Simulation summary

With r²SCAN+rVV10, we obtain for anatase-type TiO₂ with 1 Zn on the Ti sublattice and 1 Zn in interstitial positions per 16 formula units (lowest-energy configuration found, zero stress, space group Pmm2, ideal anatase axes a ≤ b) (remark: not checked against measurements; functionals give different space groups; the cell is polar, so this may be a frozen ferroelectric's response; includes local shifts around the defects) an ionic polarisation using formal charges of 3.2 μC cm⁻².

Calculations on Zn₀.₆₇Mg₀.₃₃O:In with compensating cation vacancies, layered hexagonal with the layers fixed flat, cation-site fractions 12.5% In and 6.25% vacant (fully relaxed, single Zn₂₃Mg₁₆In₆O₄₈ SQS) with r²SCAN+rVV10 yield a mean Bader charge on Zn atoms of 1.30 e, a mean Bader charge on Mg atoms of 1.74 e, a mean Bader charge on In atoms of 1.87 e and a mean Bader charge on O atoms of -1.44 e.

With r²SCAN+rVV10 with HSE06 band edges, we obtain for a substitutional silicon impurity at the sulfur site (Si_S) in Ge₄SeS₃ (No. 2) (chemically ordered alloy, 2i site, 3 Ge neighbors, mean bond length 2.44 Å) (remark: a charge may not be stable) a (-1/-2) double acceptor level above the valence band of 0.64 eV and a (-1/-2) double acceptor level below the conduction band of 0.98 eV.

With HSE06 hybrid DFT, we obtain for a substitutional barium impurity at the hafnium site complexed with a copper interstitial (Ba_Hf–Cuᵢ) in m-HfO₂ (minimum-energy configuration at every charge state) (remark: the supercell may bias an open shell's anisotropy; it may have changed its form; not checked against measurements) a thermodynamic transition level ε(0/-1) relative to the valence band maximum under -2% biaxial strain in the (001) plane of 2.958 eV.

Calculations on P on Si's site next to P on Si's site in β-Si3N4 (P63/m) (net spin 0 μB at charge 0 and 1 μB at charge -1) with DD-r²SCAN (remark: it has rearranged away from the named sites; one charge is never the lowest (negative U)) yield a generalized coordinate change ΔQ, charge states 0/-1 of 2.94 amu^½ Å and a max. atomic displacement, 0/-1 of 0.43 Å.

Calculations on Mg at the Al site of the Σ11 (113) symmetric tilt grain boundary about [11̄0] in L1₂ Al₃Sc (GB solute coverage = 0.9 atoms nm⁻²) with r2SCAN meta-GGA yield a minimum Mg-Al distance of 2.93 Å, a minimum Mg-Sc distance of 2.94 Å, a q_Bader(Mg solute) of 1.32 e and an increase in normal expansion over the pure, solute-free grain boundary of 0.02 Å.

With ωB97X-D3(BJ), we obtain for the transition state of the gas-phase abstraction IrH(CO)4 + NH2 → Ir(CO)4 + NH3 (doublet path) a modulus of the imaginary frequency ω‡ of 192 1/cm, a net Hirshfeld charge on the first reactant moiety of 0.01 e and a net spin population on the first reactant fragment of 0.17.

With r²SCAN+rVV10 on r²SCAN geometries, we obtain for cleavage on the (10-10) plane of Al₃Ir (No. 194) (structure type Na₃As, split-plane cut, Al-terminated on both cleaved faces) (remark: not checked against measurements) a relaxed work of separation W_sep in the 1×1 surface cell (both surfaces combined) of 2.97 J m⁻².

Calculations on a substitutional carbon impurity at the oxygen site complexed with a substitutional titanium impurity at the indium site (C_O–Ti_In) in c-In₂O₃ (charge +2, spin 1/2, on the In site with 6 O at a mean 2.19 Å, about C1 symmetry, nucleus: In with 5 O at 2.13 to 2.22 Å and 1 C at 2.46 Å, 2.46 Å from the atom with the most spin) with r²SCAN on HSE06 geometries (remark: the isotropic part lacks core polarization) yield an isotropic hyperfine coupling constant a_iso for ¹¹⁵In of 302 MHz and an axial component of the ¹¹⁵In hyperfine tensor, (A∥ − a_iso)/2 of 26.4 MHz.

With RPBE//rev-vdW-DF2, we obtain for CH₃OH(a) → CH₃(a) + OH(a) on Rh(111) precovered with 3.0 × 10¹⁴ PF₃/cm² (periodic surface cell of 1.01 square nanometres) (remark: not checked against measurements) a reaction energy for separately adsorbed reactants and products of 0.33 eV.

With DD-PBE0 on HSE06 geometries, we obtain for a substitutional nickel impurity at the zirconium site (Ni_Zr) in monoclinic ZrO₂ (charge -2, spin 1, about C1 symmetry, nucleus: O with 3 Zr at 2.11 to 2.21 Å and 1 Ni at 2.21 Å, 2.21 Å from the atom with the most spin) an isotropic hyperfine interaction with the oxygen-17 nucleus of -15.4 MHz, a ¹⁷O dipolar hyperfine coupling T (A∥ = a_iso + 2T) of -3.08 MHz, a ¹⁷O quadrupolar coupling constant CQ of -1.29 MHz and a net spin within the atom's Voronoi cell of 0.029 electrons.

With PBEsol with a finer k-mesh on r²SCAN+rVV10 geometries, we obtain for a shorted capacitor of monoclinic (P21/c) Hf0.5Zr0.5O2 (001) between Ir(110) electrodes (8 cation planes thick, ordered alloy, clamped to the polar phase's lattice, twofold axis a along the polar phase's long axis, fcc Ir strained to fit the film, abrupt single-domain model) (remark: the same calculation in HSE06 missed its lab check) a mean electron SBH of the two contacts of 1.78 eV and a valence band offset to the electrode Fermi level, averaged over both interfaces of 2.04 eV.